DFT results

DFT-r2SCAN run on amorphous In-Ga-Zn-O (In:Ga:Zn = 2:3:1), In atom (with a share of the trapped electrons; neighbours O at 2.14, 2.18, 2.26 and 2.56 Å; nearest metal Ga at 2.63 Å; 1.39 Å from the defect) at an O vacancy (charge 0; the missing O was bonded to 1 In and 2 Ga; nearest metals In at 1.4 Å, Ga at 2.0 Å, Ga at 2.5 Å, Zn at 3.5 Å and Ga at 3.5 Å) (remark: such values missed their lab check, which had only other elements; a learned potential made the glass) finished: C_Q (e²qQ/h) of ¹¹⁵In = 339 MHz, quadrupolar asymmetry = 0.60
DFT-r2SCAN run on amorphous InZnO_x (In/Zn = 1/1), In atom (bonded to 6 O; to 5 O without the defect; 2.78 Å from the defect) at an O vacancy holding two H (charge +2; as one H on metal and a hydroxyl; the missing O was bonded to 4 In; nearest metals In at 2.0 Å, In at 2.1 Å, In at 2.4 Å, In at 2.6 Å and In at 3.5 Å) (remark: such values missed their lab check, which had only other elements; a learned potential made the glass) finished: C_Q (e²qQ/h) of ¹¹⁵In = 286 MHz, quadrupolar asymmetry = 0.39
DFT-r2SCAN run on amorphous In-Ga-Zn-O (In:Ga:Zn = 2:1:1), In atom (bonded to 4 O; to 6 O without the defect; 2.68 Å from the defect) at an O vacancy (charge +2; the missing O was bonded to 2 In and 1 Ga; nearest metals In at 2.2 Å, Ga at 2.7 Å, Zn at 2.7 Å, In at 2.7 Å and Zn at 3.0 Å) (remark: such values missed their lab check, which had only other elements; a learned potential made the glass) finished: C_Q (e²qQ/h) of ¹¹⁵In = 265 MHz, quadrupolar asymmetry = 0.70
LAK on r2SCAN geometries run on amorphous InGaO_x (In/Ga = 1/5), In atom (bonded to 5 O; 3.35 Å from the defect) at an O vacancy holding one H (charge -1; as H on metal; the missing O was bonded to 1 In and 3 Ga; nearest metals Ga at 1.5 Å, Ga at 2.1 Å, Ga at 2.1 Å, In at 2.3 Å and In at 3.5 Å) (remark: such values missed their lab check, which had only other elements; a learned potential made the glass; metals trap two of the electrons, and in HSE06 such forms are almost never as stable as charge +1) finished: C_Q (e²qQ/h) of ¹¹⁵In = 263 MHz
LAK on r2SCAN geometries run on amorphous In-Ga-Zn-O (In:Ga:Zn = 2:2:1), In atom (bonded to 6 O at 2.09 to 2.43 Å), pristine, quenched model 2 (remark: such values missed their lab check, which had only other elements; a learned potential made the glass; the sign means little, as η is near 1) finished: C_Q (e²qQ/h) of ¹¹⁵In = 169 MHz
LAK on r2SCAN geometries run on low-density amorphous InGaZnO4 (5.53 g/cm³), In atom (bonded to 6 O; 3.01 Å from the defect) at an O vacancy holding two H (charge +2; as one H on metal and a hydroxyl; the missing O was bonded to 2 In and 2 Zn; nearest metals In at 1.9 Å, In at 2.1 Å, Zn at 2.4 Å, Zn at 3.1 Å and Ga at 3.6 Å) (remark: such values missed their lab check, which had only other elements; a learned potential made the glass) finished: C_Q (e²qQ/h) of ¹¹⁵In = 233 MHz
DFT-r2SCAN run on amorphous In-Ga-Zn-O (In:Ga:Zn = 4:1:1), In atom (bonded to 6 O at 2.09 to 2.48 Å), pristine, quenched model 3 (remark: such values missed their lab check, which had only other elements; a learned potential made the glass) finished: C_Q (e²qQ/h) of ¹¹⁵In = 279 MHz, quadrupolar asymmetry = 0.81
r2SCAN with semicore states run on amorphous In2O3 (a-In2O3), In atom (bonded to 6 O at 2.07 to 2.28 Å) (the lower in coupling of 2 such), pristine, quenched model 2 (remark: such values missed their lab check, which had only other elements; a learned potential made the glass) finished: C_Q (e²qQ/h) of ¹¹⁵In = -113 MHz
HSE06 on r2SCAN geometries run on amorphous In-Ga-Zn-O (In:Ga:Zn = 3:1:2), In atom (bonded to 5 O; 3.54 Å from the defect) at interstitial H (charge -1; as H on metal; nearest metals Ga at 1.6 Å, In at 2.2 Å, Zn at 3.2 Å, Zn at 3.3 Å and Zn at 3.3 Å) (remark: such values missed their lab check, which had only other elements; a learned potential made the glass; usually not the lowest form at this charge; the sign means little, as η is near 1) finished: C_Q (e²qQ/h) of ¹¹⁵In = -210 MHz
HSE06 on r2SCAN geometries run on amorphous In-Ga oxide (In:Ga = 3:1), In atom (bonded to 6 O at 2.09 to 2.30 Å), defect-free, quenched sample 1 (remark: such values missed their lab check, which had only other elements; a learned potential made the glass) finished: C_Q (e²qQ/h) of ¹¹⁵In = 128 MHz
DFT-r2SCAN run on amorphous In-Ga-Zn-O (In:Ga:Zn = 2:1:3), In atom (bonded to 5 O; 3.60 Å from the defect) at an O vacancy holding one H (charge +1; as H on metal; the missing O was bonded to 2 In and 1 Zn; nearest metals Zn at 1.8 Å, In at 2.0 Å, In at 2.3 Å, In at 3.3 Å and Zn at 3.5 Å) (remark: such values missed their lab check, which had only other elements; a learned potential made the glass) finished: C_Q (e²qQ/h) of ¹¹⁵In = -136 MHz, quadrupolar asymmetry = 0.85
HSE06 on r2SCAN geometries run on amorphous In-Ga-Zn-O (In:Ga:Zn = 3:1:1), In atom (bonded to 5 O; 3.63 Å from the defect) at an O vacancy (charge +2; the missing O was bonded to 3 In; nearest metals In at 2.2 Å, In at 2.2 Å, In at 2.7 Å, In at 3.4 Å and In at 3.6 Å) (remark: such values missed their lab check, which had only other elements; a learned potential made the glass; includes a lasting rearrangement of the glass) finished: C_Q (e²qQ/h) of ¹¹⁵In = 311 MHz
LAK on r2SCAN geometries run on amorphous In-Ga-Zn oxide (In:Ga:Zn = 4:2:3), In atom (bonded to 6 O and 1 H; to 6 O without the defect; 2.38 Å from the defect) at interstitial H (charge -1; as H on metal; nearest metals In at 1.7 Å, In at 2.4 Å, In at 3.1 Å, Zn at 3.3 Å and Zn at 3.6 Å) (remark: such values missed their lab check, which had only other elements; a learned potential made the glass; usually not the lowest form at this charge) finished: C_Q (e²qQ/h) of ¹¹⁵In = -319 MHz
LAK on r2SCAN geometries run on amorphous In-Ga-Zn-O (In:Ga:Zn = 3:2:1), In atom (bonded to 5 O at 2.06 to 2.44 Å), pristine, quenched model 2 (remark: such values missed their lab check, which had only other elements; a learned potential made the glass; the sign means little, as η is near 1) finished: C_Q (e²qQ/h) of ¹¹⁵In = 204 MHz
DFT-r2SCAN run on amorphous In-Ga oxide (In:Ga = 1:1), In atom (bonded to 5 O and 1 H; to 6 O without the defect; 2.00 Å from the defect) at interstitial H (charge -1; as H on metal; nearest metals Ga at 1.7 Å, In at 2.0 Å, Ga at 2.7 Å, In at 3.3 Å and In at 3.3 Å) (remark: such values missed their lab check, which had only other elements; a learned potential made the glass; usually not the lowest form at this charge) finished: C_Q (e²qQ/h) of ¹¹⁵In = -335 MHz, quadrupolar asymmetry = 0.26
DFT-r2SCAN run on amorphous In-Ga-Zn-O (In:Ga:Zn = 10:1:1), In atom (bonded to 6 O at 2.12 to 2.39 Å), pristine, quenched model 1 (remark: such values missed their lab check, which had only other elements; a learned potential made the glass) finished: C_Q (e²qQ/h) of ¹¹⁵In = -196 MHz, quadrupolar asymmetry = 0.31
LAK on r2SCAN geometries run on amorphous In-Ga-Zn-O (In:Ga:Zn = 1:3:2), In atom (bonded to 5 O; 2.95 Å from the defect) at an O vacancy holding two H (charge +2; as one H on metal and a hydroxyl; the missing O was bonded to 1 In, 1 Ga and 2 Zn; nearest metals Ga at 1.7 Å, Zn at 2.1 Å, Zn at 2.3 Å, In at 2.8 Å and Ga at 3.5 Å) (remark: such values missed their lab check, which had only other elements; a learned potential made the glass) finished: C_Q (e²qQ/h) of ¹¹⁵In = -293 MHz
LAK on r2SCAN geometries run on amorphous InZnO_x (In/Zn = 1/2), In atom (bonded to 5 O; 3.33 Å from the defect) at interstitial H (charge -1; as H on metal; nearest metals Zn at 1.7 Å, Zn at 1.7 Å, Zn at 1.8 Å, Zn at 2.8 Å and In at 3.2 Å) (remark: such values missed their lab check, which had only other elements; a learned potential made the glass; it may ionize in a larger cell; usually not the lowest form at this charge) finished: C_Q (e²qQ/h) of ¹¹⁵In = 197 MHz
HSE06 on r2SCAN geometries run on amorphous In-Ga-Zn-O (In:Ga:Zn = 5:1:3), In atom (bonded to 5 O at 2.06 to 2.30 Å), pristine, quenched model 1 (remark: such values missed their lab check, which had only other elements; a learned potential made the glass) finished: C_Q (e²qQ/h) of ¹¹⁵In = -244 MHz
LAK on r2SCAN geometries run on amorphous In-Ga-Zn-O (In:Ga:Zn = 1:1:2), In atom (bonded to 5 O; to 6 O without the defect; 3.26 Å from the defect) at an O vacancy holding two H (charge 0; as two H on metals; the missing O was bonded to 3 In and 1 Zn; nearest metals In at 2.1 Å, Zn at 2.3 Å, In at 2.5 Å, In at 2.6 Å and Zn at 3.4 Å) (remark: such values missed their lab check, which had only other elements; a learned potential made the glass; includes a lasting rearrangement of the glass) finished: C_Q (e²qQ/h) of ¹¹⁵In = -223 MHz